First-principles data

the 180° domain wall on (10-10) in R3c LiNbO3, the X wall, at +3% biaxial strain across the polar axis / r2SCAN+rVV10 (remark: not checked against measurements) / polarization change from one side of the DW to the other 155.9 μC/cm2 / expansion perpendicular to the domain wall -1 pm / largest Bloch-like polar displacement in the wall 0.000 Å
180° wall with an (100) wall plane in the polar o-phase (Pca2_1) of Hf0.5Zr0.5O2, with the tetragonal pattern kept and the polar layers shifted by half a cell, cations ordered in planes that alternate along a / PBEsol (remark: not checked against measurements) / change of P across the DW, with O remaining inside its cation tetrahedron 109.0 μC/cm2
180° wall with an (010) wall plane in the polar o-phase (Pca2_1) of HfO2, reversed tetragonal pattern, in-register polar layers, locally Pbca, under -1% biaxial strain across the polar axis / r2SCAN (remark: not checked against measurements) / polarisation change across the domain wall, with oxygen crossing the cation plane 136.8 μC/cm2